Computed values

[LAK] GaCuZr in P6₃/mmc (remark: not checked against measurements; the lattice has imaginary phonons at 295 K in one or more functionals): ρλ along the a axis at constant λ = 11.9 ×10⁻¹⁶ Ω m², ρλ along the c axis at constant λ = 8.99 ×10⁻¹⁶ Ω m², directionally averaged resistivity–mean free path product, constant-λ approximation = 10.8 ×10⁻¹⁶ Ω m²